Calculated properties

| formula | symmetry | theory | surface energy [J/m2] |
|---|---|---|---|
| (10-1)-oriented C5Hf6 surface | #12 | r2SCAN | 2.01 |